Calculations on a sheet of Sb2SSe2 (space group R3m) (3 layers) with HSE03 (remark: doubtful) yield an EA of 5.76 eV.

Calculations on the (0 0 1) face of K2NiF4-type K2ZnF4 (t_film = 13.0 Å) with hybrid DFT (HSE06) yield an EA of 0.64 eV.

With TASK, we obtain for the (111) surface of Mg2RuH6 (space group Fm-3m) (3.8 Å film) an EA of 0.85 eV.

Calculations on the (0 0 1) face of CsInBr3 (space group #2) (t_film = 8.7 Å) with DFT (LDA) yield an EA of 3.27 eV.

Calculations on the (11-20) face of Pb2CdSeTe2 (space group #156) (t_film = 4.4 Å) with BLYP yield an EA of 3.56 eV.

With HISS, we obtain for the (0 1 0) face of Pb6Se5Te (space group #12) (t_film = 19.6 Å) an EA of 4.04 eV.

Calculations on the (0 0 1) face of CuBiO3 (space group #14) (t_film = 12.6 Å) with HISS yield an EA of 4.42 eV.

With HSE06@PBE, we obtain for the (11-20) face of Pb3SSe2 (space group #164) (t_film = 8.5 Å) an EA of 3.27 eV.

With DFT-PBEsol, we obtain for the (11-20) face of GaAl2N2P (space group #156) (t_film = 5.0 Å) an EA of 4.28 eV.

Calculations on the (100) surface of Zn2SnSiAs4 (space group I-42m) (11.4 Å film) with hybrid DFT (HSE06) yield an EA of 4.53 eV.

Calculations on the (0 1 0) face of Cd2Hg2STe3 (space group #8) (t_film = 9.0 Å) with DFT (r2SCAN) yield an EA of 4.21 eV.

With HLE16, we obtain for the (0 0 1) face of ferrous pseudobrookite (FeTi2O5) (t_film = 15.0 Å) an EA of 5.48 eV.

With hybrid DFT (HSE06), we obtain for Mn substituting for Cr in a sheet of CrI3 (1 in 8) an EA of 5.99 eV.

Calculations on a sheet of TiSn4Se10 (space group C2/m) (1 layer) with HISS (remark: doubtful: this k-mesh is coarse for a metal) yield an EA of 5.54 eV.

With HLE16, we obtain for the (11-20) face of SnGe4SSe4 (space group #160) (t_film = 3.9 Å) an EA of 4.39 eV.

With HSEsol, we obtain for the (001) surface of Cs2ZrCl4Br2 (space group C2/m) (12.2 Å film) an EA of 2.82 eV.

With GAM, we obtain for the (010) surface of NaLiTe (space group Pnma) (11.4 Å film) an EA of 2.73 eV.

With hybrid DFT (HSE06), we obtain for the (10-11) face of SrO (space group #194) (t_film = 11.9 Å) an EA of 2.27 eV. In experiments on SrO (Fm-3m), the electron affinity is 1 eV.

With hybrid DFT (HSE06), we obtain for the (0 0 1) face of BaCu2S2 (space group #62) (t_film = 10.2 Å) an EA of 1.69 eV.

With rev-vdW-DF2, we obtain for the (11-20) face of Rb2KAt3 (space group #164) (t_film = 5.2 Å) an EA of 2.38 eV.

Calculations on the (1 0 0) face of Ba2SnBi2 (space group #36) (t_film = 9.4 Å) with DFT (LDA) yield an EA of 2.80 eV.

With DFT (r2SCAN), we obtain for the (1 1 1) face of Cs2ThI6 (space group #225) (t_film = 20.6 Å) an EA of 2.62 eV.

Calculations on the (100) surface of Be2Zn3SSe4 (space group I-4m2) (5.7 Å film) with DFT-PBEsol yield an EA of 4.13 eV.

Calculations on the (0 1 0) face of Pb5Se3Te2 (space group #71) (t_film = 12.5 Å) with HISS+SOC yield an EA of 4.04 eV.

Calculations on the (11-20) face of Th2N2Se (space group #164) (t_film = 6.0 Å) with DFT (r2SCAN) yield an EA of 2.25 eV.

Calculations on the (10-10) face of Pb3CdS2Se2 (space group #166) (t_film = 3.6 Å) with DFT (LDA) yield an EA of 4.64 eV.

Calculations on the (0 0 1) face of Pb2O3 (space group #14) (t_film = 10.8 Å) with hybrid DFT (HSE06) yield an EA of 4.31 eV.

Calculations on the (1 1 0) face of YTaO4 (space group #109) (t_film = 9.8 Å) with DFT (LDA) yield an EA of 3.60 eV.

With HSE12, we obtain for the (100) surface of InAl2Sb3 (space group C2) (6.7 Å film) an EA of 4.46 eV.

With hybrid DFT (HSE06), we obtain for the (0 0 1) face of RuInO4 (space group #13) (t_film = 10.4 Å) (remark: not the ground state) an EA of 5.05 eV.

With rev-vdW-DF2, we obtain for the (110) surface of PbHfO3 (space group C2/m) (3.7 Å film) an EA of 2.28 eV.

With HSE06+D3(BJ), we obtain for a sheet of In6TeS2Se3 (space group #8) (2-layer) (remark: doubtful) an EA of 4.13 eV.